According to r2SCAN+rVV10, acetylacetone (enol) adsorbed on Si(100)-(2×1), with one Br on each dimer atom (coverage 0.85 per nm², intact) has a shortest nonbonded C···Br distance between adsorbate C and surface Br of 3.26 angstrom.